{"compound": "β-Si3N4(0001) slab with 6.0 NH2 and 6.0 NH surface sites per nm²", "system": "reaction N-H* + BF3 → N-BF2* + HF (first ligand exchange), 1.50 nm² cell", "method": "RPBE//r2SCAN+rVV10", "remark": "r2SCAN+rVV10 missed its lab check on barriers; a lower path may exist", "activation energy from the adsorbed state [eV]": 1.85, "transition state energy E_TS referenced to the non-interacting reactants [eV]": 1.06, "reverse barrier from the adsorbed products [eV]": 0.82}
{"compound": "α-cristobalite SiO2(101) slab with 4.9 single Si–OH groups per square nanometer of surface", "system": "reaction O-BCl(OH)* + H2O → O-B(OH)2* + HCl (co-reactant's ligand exchange; following O-H* + BCl3 → O-BCl2* + HCl and then O-BCl2* + H2O → O-BCl(OH)* + HCl; the grafted B is bonded to one O of the surface), 1.63 nm² cell", "method": "r2SCAN+rVV10", "remark": "this method missed its lab check on barriers", "activation energy from the adsorbed state [eV]": 0.43, "transition state energy E_TS referenced to the non-interacting reactants [eV]": -0.32, "reverse barrier from the adsorbed products [eV]": 0.58, "overall energy barrier including desorption (largest rise from any state to a subsequent one) [eV]": 0.48}
{"compound": "H-covered Ge(110)", "system": "reaction Si2Cl6(g) + H* → SiCl3* + SiHCl3(g) (exchange with a surface group; the two bonds swap partners) at a surface Ge atom, 1.36 nm² cell", "method": "r2SCAN+rVV10", "remark": "not checked against measurements", "activation energy from the adsorbed state [eV]": 2.42, "relative energy of the transition state (zero = separated reactants) [eV]": 2.06, "reverse barrier from the adsorbed products [eV]": 2.77, "overall energy barrier including desorption (largest rise from any state to a later one) [eV]": 2.42}
{"compound": "chlorinated α-Al2O3(0001), with 5.1 terminal Cl and 5.1 bridging OH per nm²", "system": "reaction O-H* + SiH2(NEt2)2 → O-SiH2(NEt2)* + HNEt2 (first ligand exchange), 1.37 nm² cell", "method": "rev-vdW-DF2//r2SCAN+rVV10", "remark": "r2SCAN+rVV10 missed its lab check on barriers", "activation barrier, largest rise from a minimum to a saddle [eV]": 2.23, "relative energy of the transition state (zero = separated reactants) [eV]": 0.48, "E_a,rev (largest minimum-to-saddle rise) [eV]": 2.35}